Simulation summary

At the r²SCAN+rVV10 level, defective WZ Al<sub>0.75</sub>Sc<sub>0.25</sub>N ([V<sub>cation</sub>] = 4.17% of cation sites, [V_N] = 4.17% of N sites, mutually compensating) (stress-free, single Al<sub>34</sub>Sc<sub>12</sub>N<sub>46</sub> special quasirandom structure, lowest-barrier path found without constraints for polarization reversal in 48 formula units) shows an average volume per cation in the transition-state structure of 22.71 Å3, a c/a at the transition state of 1.516 and a computed energy band gap (at the transition state) of 2.03 eV.
According to r²SCAN+rVV10, ZrO<sub>2</sub>:La (12.5 cat%) in the monoclinic P21/c phase with compensating V_O on 3.12% of sites (0% biaxial strain relative to the polar phase's (001) plane, lowest-energy orientation for this phase, one Zr<sub>28</sub>La<sub>4</sub>O<sub>62</sub> SQS cell) has a volume per cation of 36.10 Å3 and a σ<sub>∥</sub> (mean in-plane stress, tensile positive) of -2.1 GPa.
At the r²SCAN+rVV10 level, polar orthorhombic (Pca21) ZrO2 with Lu on 6.25% of the cation sites and Ta on 6.25% of the cation sites (stress-free, one quasi-random Zr28Lu2Ta2O64 cell) shows a volume per cation of 33.87 Å3 and a mean displacement of the anions along the polar axis from the cubic fluorite positions of 0.288 Å.
At the r²SCAN+rVV10 level, non-polar orthorhombic Hf<sub>0.5</sub>Zr<sub>0.5</sub>O<sub>2</sub> (space group Pbcn) doped with 12.5 cat.% Si (zero stress, one Hf<sub>14</sub>Zr<sub>14</sub>Si<sub>4</sub>O<sub>64</sub> special quasirandom structure (SQS)) shows a volume per cation of 33.15 Å3.
According to r²SCAN+rVV10, wurtzite GaN alloyed with Y at 8.33% of the cation sites ((0001) film under +2% biaxial strain, one quasirandom Ga<sub>44</sub>Y<sub>4</sub>N<sub>48</sub> supercell, lowest of the unconstrained polarization-reversal paths found, 48 f.u. reversed) has an average volume per cation in the transition-state structure of 24.47 Å3, a c/a at the transition state of 1.578 and a computed energy band gap (at the transition state) of 1.89 eV.
At the r²SCAN+rVV10 level, wurtzite Al0.75Sc0.25N with Ge on 12.5% of the cation sites and compensating vacancies on 4.17% of the cation sites (stress-free, one quasi-random Al28Sc12Ge6N48 cell, lowest unconstrained path found for polarization reversal in 48 formula units) shows an average volume per cation in the transition-state structure of 22.86 Å3, a c/a at the transition state of 1.532 and a computed energy band gap (at the transition state) of 2.94 eV.
According to r²SCAN+rVV10, tetragonal Hf<sub>0.5</sub>Zr<sub>0.5</sub>O<sub>2</sub>:Sn (P42/nmc, Sn at 6.25% of cations) (-2% biaxial strain relative to the polar phase's (001) plane, lowest-energy orientation for this phase, one Hf<sub>15</sub>Zr<sub>15</sub>Sn<sub>2</sub>O<sub>64</sub> SQS cell) (remark: the tetragonal cell is distorted, and is tetragonal only on average) has a volume per cation of 33.33 Å3 and a σ<sub>∥</sub> (mean in-plane stress, tensile positive) of -3.8 GPa.
According to r²SCAN+rVV10, Ge-substituted Pca2₁ ZrO<sub>2</sub>, 6.25% of cation sites (Zr<sub>30</sub>Ge<sub>2</sub>O<sub>64</sub> SQS (one configuration), (001) film strained biaxially by -3%, collective polarization reversal with role reversal of polar and spacer layers) has an average volume per cation in the transition-state structure of 32.42 Å3 and a computed energy band gap (at the transition state) of 4.36 eV.
According to r²SCAN+rVV10, oxygen-deficient ferroelectric o-phase Hf<sub>0.75</sub>Zr<sub>0.25</sub>O<sub>2</sub> (Pca2_1), uncompensated, O-site vacancy fraction 1.56% (stress-free, single Hf<sub>24</sub>Zr<sub>8</sub>O<sub>63</sub> special quasirandom structure, lowest-barrier path found without constraints for polarization reversal in 32 formula units) has an average volume per cation in the transition-state structure of 32.90 Å3 and a computed energy band gap (at the transition state) of 1.99 eV.
At the r²SCAN+rVV10 level, the tetragonal (P42/nmc) phase of Hf<sub>0.5</sub>Zr<sub>0.5</sub>O<sub>2</sub> doped with Er on 6.25% of cation sites, with 1.56% of the O sites vacant for charge compensation (+2% biaxial strain relative to the polar phase's (001) plane, lowest-energy orientation for this phase, one Hf<sub>15</sub>Zr<sub>15</sub>Er<sub>2</sub>O<sub>63</sub> SQS cell) (remark: the tetragonal cell is distorted, and is tetragonal only on average) shows a volume per cation of 35.19 Å3 and a σ<sub>∥</sub> (mean in-plane stress, tensile positive) of 0.1 GPa.
According to r²SCAN+rVV10, wurtzite GaN alloyed with Sc at 66.7% of the cation sites (zero stress, one Sc<sub>32</sub>Ga<sub>16</sub>N<sub>48</sub> special quasirandom structure (SQS)) has a volume per cation of 25.29 Å3, an axial ratio c/a of 1.306 and an average internal parameter u of 0.4615.
At the r²SCAN+rVV10 level, Y–Sc co-doped polar o-phase ZrO<sub>2</sub> (Pca2_1) with Y on 6.25% and Sc on 6.25% of cation sites, compensated by vacancies on 3.12% of O sites (σ = 0, one Zr<sub>28</sub>Y<sub>2</sub>Sc<sub>2</sub>O<sub>62</sub> SQS supercell, coherent polarization reversal with polar/spacer layer exchange) (remark: a more distorted form of the stress-free polar phase is lower) shows an average volume per cation in the transition-state structure of 34.14 Å3 and a computed energy band gap (at the transition state) of 4.20 eV.
At the r²SCAN+rVV10 level, wurtzite AlN co-doped with Mg (8.33% of cation sites) and Ti (8.33% of cation sites) (stress-free, single Al<sub>40</sub>Mg<sub>4</sub>Ti<sub>4</sub>N<sub>48</sub> special quasirandom structure, collective polarization reversal through the hexagonal-BN-like intermediate) shows an average volume per cation in the transition-state structure of 20.23 Å3, a c/a at the transition state of 1.313 and a computed energy band gap (at the transition state) of 1.56 eV.
According to r²SCAN+rVV10, rock salt GaN with Be on 6.25% of the cation sites and compensating vacancies on 2.08% of the N sites (stress-free, one quasi-random Ga45Be3N47 cell) has a volume per cation of 18.71 Å3.
At the r²SCAN+rVV10 level, wurtzite GaN co-doped with Sr (4.17% of cation sites) and Zr (4.17% of cation sites) (zero stress, one Ga<sub>44</sub>Sr<sub>2</sub>Zr<sub>2</sub>N<sub>48</sub> special quasirandom structure (SQS)) shows a volume per cation of 23.55 Å3, an axial ratio c/a of 1.616 and an average internal parameter u of 0.3787.
At the r²SCAN+rVV10 level, tetragonal (P42/nmc) Hf0.5Zr0.5O2 with Y on 6.25% of the cation sites and Ta on 6.25% of the cation sites (stress-free, one quasi-random Hf14Zr14Y2Ta2O64 cell) shows a volume per cation of 33.52 Å3.
At the r²SCAN+rVV10 level, rock salt GaN with Zn on 16.7% of the cation sites and Nb on 8.33% of the cation sites (stress-free, one quasi-random Ga36Zn8Nb4N48 cell) shows a volume per cation of 19.34 Å3.
According to r²SCAN+rVV10, polar o-HfO<sub>2</sub> co-doped with cation-site La (6.25%) and anion-site F (3.12%) (stress-free, single Hf<sub>30</sub>La<sub>2</sub>O<sub>62</sub>F<sub>2</sub> special quasirandom structure, lowest-barrier path found without constraints for polarization reversal in 32 formula units) has an average volume per cation in the transition-state structure of 33.72 Å3 and a computed energy band gap (at the transition state) of 4.80 eV.
At the r²SCAN+rVV10 level, the antipolar Pbca phase of ZrO<sub>2</sub> with Er substituted on 12.5% of the cation sites and 3.12% of the O sites vacant for charge compensation (zero stress, one Zr<sub>28</sub>Er<sub>4</sub>O<sub>62</sub> special quasirandom structure (SQS)) shows a volume per cation of 34.35 Å3.
According to r²SCAN+rVV10, wurtzite Al<sub>0.67</sub>Sc<sub>0.33</sub>N alloyed with In at 4.17% of the cation sites (stress-free, single Al<sub>30</sub>Sc<sub>16</sub>In<sub>2</sub>N<sub>48</sub> special quasirandom structure, collective polarization reversal through the hexagonal-BN-like intermediate) has an average volume per cation in the transition-state structure of 22.35 Å3, a c/a at the transition state of 1.288 and a computed energy band gap (at the transition state) of 2.08 eV.
At the r²SCAN+rVV10 level, antipolar o-HfO<sub>2</sub> (Pbca) (polar-phase (101) in-plane lattice, ε<sub>∥</sub> = -3%, this phase in its lowest-energy epitaxial orientation) shows a volume per cation of 31.86 Å3 and a σ<sub>∥</sub> (mean in-plane stress, tensile positive) of -12.3 GPa.
At the r²SCAN+rVV10 level, polar o-ZrO<sub>2</sub> with 6.25% of the cations replaced by Y and 1.56% of the O sites left vacant as compensation (Zr<sub>30</sub>Y<sub>2</sub>O<sub>63</sub> SQS (one configuration), (111) film strained biaxially by -1%, collective polarization reversal with role reversal of polar and spacer layers) shows an average volume per cation in the transition-state structure of 33.94 Å3 and a computed energy band gap (at the transition state) of 4.01 eV.
At the r²SCAN+rVV10 level, Ga<sub>0.75</sub>Sc<sub>0.25</sub>N:Y (4.17 cat%), layered hexagonal structure with the layers fixed flat (zero stress, one Ga<sub>34</sub>Sc<sub>12</sub>Y<sub>2</sub>N<sub>48</sub> special quasirandom structure (SQS)) shows a volume per cation of 23.56 Å3 and an axial ratio c/a of 1.332.
At the r²SCAN+rVV10 level, layered hexagonal (held flat) AlN with Y on 16.7% of the cation sites (clamped to the wurtzite phase's (0001) plane at -2% biaxial strain, one quasi-random Al40Y8N48 cell) shows a volume per cation of 21.23 Å3, an axial ratio c/a of 1.555 and a σ<sub>∥</sub> (mean in-plane stress, tensile positive) of -32.7 GPa.